Calculated properties

## Zn4SeS3 (P-43m, #215)
Stillinger-Weber (force field) results
isotropic shear modulus μ (Hill approximation): 31.70 GPa
Young's modulus (Voigt–Reuss–Hill average): 83.97 GPa
C11: 113.5 GPa
C12: 62.85 GPa
C44: 36.80 GPa
Poisson's ratio (Voigt–Reuss–Hill average): 0.325

## NaSbTeSe (P2/m)
MACE-MPA-0+D3(BJ) (machine-learned potential) results
isotropic shear modulus μ (Hill approximation): 19.29 GPa
Young's modulus (Voigt–Reuss–Hill average): 49.13 GPa
highest Gamma-point phonon wavenumber of the calculated cell: 206.7 1/cm
formation energy referenced to the R-3m phases of NaSbTe2 and NaSbSe2: 22.08 meV per atom
Poisson's ratio (Voigt–Reuss–Hill average): 0.274
longitudinal wave speed c_L in a polycrystal: 3.433 km s⁻¹

## VNbCN (P3m1, #156)
PET-OMat-S (machine-learned potential) results
isotropic shear modulus μ (Hill approximation): 130.6 GPa
Young's modulus (Voigt–Reuss–Hill average): 340.6 GPa
C11: 495.7 GPa
C12: 181.0 GPa
C13: 180.3 GPa
C33: 540.3 GPa

## Co6PdPtSi8 (R3, #146)
GFN1-xTB (tight binding) results
isotropic shear modulus μ (Hill approximation): 53.66 GPa
Young's modulus (Voigt–Reuss–Hill average): 144.6 GPa
C11: 235.9 GPa
C12: 131.8 GPa
C13: 121.7 GPa
C33: 201.6 GPa

## IrCoPd2As2 (Pmn21, #31)
PET-OMat-S (machine-learned potential) results
isotropic shear modulus μ (Hill approximation): 38.71 GPa
Young's modulus (Voigt–Reuss–Hill average): 107.5 GPa

## Mg3Zn2CdS3Se3 (P31m, #157)
r2SCAN+D3(BJ)-ATM results
isotropic shear modulus μ (Hill approximation): 21.24 GPa
Young's modulus (Voigt–Reuss–Hill average): 57.13 GPa
highest Gamma-point phonon wavenumber of the calculated cell: 348.9 1/cm
formation energy referenced to the P3m1 phases of MgZnSSe and MgCdSSe: -5.271 meV per atom
Poisson's ratio (Voigt–Reuss–Hill average): 0.345
longitudinal wave speed c_L in a polycrystal: 4.836 km s⁻¹

## CsRb3Au7Sn2 (R3m, #160)
PET-OMat-S (machine-learned potential) results
isotropic shear modulus μ (Hill approximation): 10.24 GPa
Young's modulus (Voigt–Reuss–Hill average): 27.86 GPa
highest Gamma-point phonon wavenumber of the calculated cell: 171.1 1/cm
formation energy referenced to the R-3m phases of Cs4Au7Sn2 and Rb4Au7Sn2: 1.194 meV per atom
Poisson's ratio (Voigt–Reuss–Hill average): 0.360
longitudinal wave speed c_L in a polycrystal: 2.425 km s⁻¹

## InScGa2O6 (R3, #146)
r²SCAN results
isotropic shear modulus μ (Hill approximation): 84.88 GPa
Young's modulus (Voigt–Reuss–Hill average): 223.8 GPa
C11: 348.4 GPa
C12: 171.1 GPa
C13: 128.9 GPa
C33: 306.7 GPa

## Cd5S3SeTe (R3m, #160)
Stillinger-Weber (force field) results
isotropic shear modulus μ (Hill approximation): 32.39 GPa
Young's modulus (Voigt–Reuss–Hill average): 81.30 GPa
C11: 99.95 GPa
C12: 33.71 GPa
C13: 31.10 GPa
C33: 106.3 GPa

## AlGaS3 (R3c, #161)
PET-OMat-S (machine-learned potential) results
isotropic shear modulus μ (Hill approximation): 37.68 GPa
Young's modulus (Voigt–Reuss–Hill average): 99.10 GPa
C11: 153.7 GPa
C12: 69.43 GPa
C13: 51.06 GPa
C33: 154.1 GPa

## Cs4Cd3PbBr12 (Im-3m, #229)
PET-OMat-S (machine-learned potential) results
isotropic shear modulus μ (Hill approximation): 9.37 GPa
Young's modulus (Voigt–Reuss–Hill average): 24.66 GPa
highest Gamma-point phonon wavenumber of the calculated cell: 158.6 1/cm
formation energy referenced to the Pm-3m phases of CsPbBr3 and CsCdBr3: -0.264 meV per atom
Poisson's ratio (Voigt–Reuss–Hill average): 0.316
longitudinal wave speed c_L in a polycrystal: 2.775 km s⁻¹

## HfSiC2 (P3m1, #156)
PET-OMat-S (machine-learned potential) results
remark: doubtful: the cell is unstable against strain in DFT
isotropic shear modulus μ (Hill approximation): 38.53 GPa
Young's modulus (Voigt–Reuss–Hill average): 107.1 GPa
C11: 281.3 GPa
C12: 97.21 GPa
C13: 87.05 GPa
C33: 356.7 GPa

## Bi4O4IBr3 (Pm, #6)
GGA-PBEsol results
isotropic shear modulus μ (Hill approximation): 19.29 GPa
Young's modulus (Voigt–Reuss–Hill average): 48.97 GPa
highest Gamma-point phonon wavenumber of the calculated cell: 478.7 1/cm
formation energy referenced to the Pnma phases of BiOBr and BiOI: 5.734 meV per atom
Poisson's ratio (Voigt–Reuss–Hill average): 0.269
longitudinal wave speed c_L in a polycrystal: 2.791 km s⁻¹

## zinc-blende AlAs (F-43m)
GGA-PBE results
isotropic shear modulus μ (Hill approximation): 39.73 GPa
Young's modulus (Voigt–Reuss–Hill average): 99.63 GPa
C11: 104.0 GPa
C12: 49.20 GPa
C44: 50.94 GPa
expt.: shear modulus = 44 GPa, Young's modulus = 116 GPa, C11 = 119.9 GPa (zincblende), C12 = 57 GPa, C44 = 57 GPa (zincblende, 298 K)

## MgCd2ZnO4 (P3m1, #156)
GGA-PBEsol results
isotropic shear modulus μ (Hill approximation): 25.10 GPa
Young's modulus (Voigt–Reuss–Hill average): 70.08 GPa
C11: 140.1 GPa
C12: 87.71 GPa
C13: 94.71 GPa
C33: 190.4 GPa

## LuGaO3 (R3c, #161)
MACE-MPA-0 (machine-learned potential) results
isotropic shear modulus μ (Hill approximation): 66.76 GPa
Young's modulus (Voigt–Reuss–Hill average): 174.6 GPa
C11: 285.3 GPa
C12: 149.4 GPa
C13: 89.08 GPa
C33: 189.3 GPa

## CoAuSi2 (Pmc21)
PET-OMat-S (machine-learned potential) results
isotropic shear modulus μ (Hill approximation): 50.22 GPa
Young's modulus (Voigt–Reuss–Hill average): 134.3 GPa

## InAl2P2As (P3m1, #156)
PET-OMat-S (machine-learned potential) results
isotropic shear modulus μ (Hill approximation): 36.45 GPa
Young's modulus (Voigt–Reuss–Hill average): 92.66 GPa
C11: 119.9 GPa
C12: 41.26 GPa
C13: 36.80 GPa
C33: 137.8 GPa

## Zn4SnSiO8 (F-43m, #216)
rigid-ion Morse (force field) results
isotropic shear modulus μ (Hill approximation): 51.73 GPa
Young's modulus (Voigt–Reuss–Hill average): 139.6 GPa
C11: 188.8 GPa
C12: 136.9 GPa
C44: 81.92 GPa
highest Gamma-point phonon wavenumber of the calculated cell: 918.3 1/cm

## MnCoSn2O6 (R3)
PET-OMat-S (machine-learned potential) results
remark: not the ground state
isotropic shear modulus μ (Hill approximation): 71.32 GPa
Young's modulus (Voigt–Reuss–Hill average): 185.9 GPa
highest Gamma-point phonon wavenumber of the calculated cell: 627.3 1/cm
formation energy referenced to the R3c phases of MnSnO3 and CoSnO3: 2.763 meV per atom
Poisson's ratio (Voigt–Reuss–Hill average): 0.303
longitudinal wave speed c_L in a polycrystal: 6.387 km s⁻¹

## ScInGa4Al6N12 (P1, #1)
MACE-MPA-0 (machine-learned potential) results
isotropic shear modulus μ (Hill approximation): 92.84 GPa
Young's modulus (Voigt–Reuss–Hill average): 234.4 GPa
highest Gamma-point phonon wavenumber of the calculated cell: 766.8 1/cm
formation energy referenced to the Cm phases of InGa2Al3N6 and ScGa2Al3N6: -3.525 meV per atom
Poisson's ratio (Voigt–Reuss–Hill average): 0.262
longitudinal wave speed c_L in a polycrystal: 7.954 km s⁻¹

## TaNb3Al12 (Pmmm, #47)
SevenNet-l3i5 (machine-learned potential) results
isotropic shear modulus μ (Hill approximation): 37.97 GPa
Young's modulus (Voigt–Reuss–Hill average): 104.0 GPa
Poisson's ratio (Voigt–Reuss–Hill average): 0.370

## AgPd3 (Pm-3m)
EAM (force field) results
isotropic shear modulus μ (Hill approximation): 42.96 GPa
Young's modulus (Voigt–Reuss–Hill average): 119.0 GPa
highest Gamma-point phonon wavenumber of the calculated cell: 205.6 1/cm
ΔH_mix from the Fm-3m end members Ag and Pd: 55.25 meV per atom
Poisson's ratio (Voigt–Reuss–Hill average): 0.385
longitudinal wave speed c_L in a polycrystal: 4.425 km s⁻¹

## Zr4CuAuSe8 (F-43m, #216)
MACE-MPA-0 (machine-learned potential) results
isotropic shear modulus μ (Hill approximation): 13.41 GPa
Young's modulus (Voigt–Reuss–Hill average): 37.78 GPa
highest Gamma-point phonon wavenumber of the calculated cell: 233.9 1/cm
formation energy referenced to the Fd-3m phases of Zr2CuSe4 and Zr2AuSe4: 1.312 meV per atom

## HfZrSi2S2 (Imma, #74)
GGA-PBEsol results
isotropic shear modulus μ (Hill approximation): 93.70 GPa
Young's modulus (Voigt–Reuss–Hill average): 230.6 GPa
highest Gamma-point phonon wavenumber of the calculated cell: 426.7 1/cm
formation energy referenced to the P4/nmm phases of ZrSiS and HfSiS: 0.305 meV per atom
Poisson's ratio (Voigt–Reuss–Hill average): 0.230
longitudinal wave speed c_L in a polycrystal: 6.371 km s⁻¹

## AlIn3Ga2As6 (P1, #1)
PET-OMat-S+D3(BJ) (machine-learned potential) results
isotropic shear modulus μ (Hill approximation): 29.82 GPa
Young's modulus (Voigt–Reuss–Hill average): 76.88 GPa
highest Gamma-point phonon wavenumber of the calculated cell: 336.5 1/cm
formation energy referenced to the Cc phases of In2GaAs3 and Al2GaAs3: 5.840 meV per atom
Poisson's ratio (Voigt–Reuss–Hill average): 0.289
empirically predicted hardness H_V: 4.502 GPa

## Ni2GeSi (Pmc21)
PET-OMat-S (machine-learned potential) results
isotropic shear modulus μ (Hill approximation): 56.12 GPa
Young's modulus (Voigt–Reuss–Hill average): 149.4 GPa

## Mg4AlSb (R-3m, #166)
PET-MAD-S 1.6 (machine-learned potential) results
isotropic shear modulus μ (Hill approximation): 29.70 GPa
Young's modulus (Voigt–Reuss–Hill average): 72.70 GPa
C11: 82.75 GPa
C12: 23.58 GPa
C13: 22.67 GPa
C33: 91.85 GPa

## Sr2LaRuO6 (R-3, #148)
MACE-MPA-0 (machine-learned potential) results
isotropic shear modulus μ (Hill approximation): 35.24 GPa
Young's modulus (Voigt–Reuss–Hill average): 95.92 GPa
C11: 197.9 GPa
C12: 97.97 GPa
C13: 73.99 GPa
C33: 160.0 GPa

## zircon-type YAsO4 (I41/amd)
LDA results
isotropic shear modulus μ (Hill approximation): 56.79 GPa
Young's modulus (Voigt–Reuss–Hill average): 151.0 GPa
C11: 271.7 GPa
C12: 47.21 GPa
C13: 95.27 GPa
C33: 328.7 GPa

## ScAl2In3N6 (P2/m, #10)
PET-OMat-S (machine-learned potential) results
isotropic shear modulus μ (Hill approximation): 105.1 GPa
Young's modulus (Voigt–Reuss–Hill average): 264.4 GPa
highest Gamma-point phonon wavenumber of the calculated cell: 660.8 1/cm
Poisson's ratio (Voigt–Reuss–Hill average): 0.258
longitudinal wave speed c_L in a polycrystal: 7.080 km s⁻¹
transverse acoustic velocity v_T in polycrystalline form: 4.044 km s⁻¹

## In4Ga4P2Sb3As3 (C2, #5)
PET-OMat-S (machine-learned potential) results
isotropic shear modulus μ (Hill approximation): 28.08 GPa
Young's modulus (Voigt–Reuss–Hill average): 70.92 GPa
highest Gamma-point phonon wavenumber of the calculated cell: 297.2 1/cm
formation energy referenced to the Pmm2 phases of In2Ga2PAs3 and In2Ga2PSb3: 9.150 meV per atom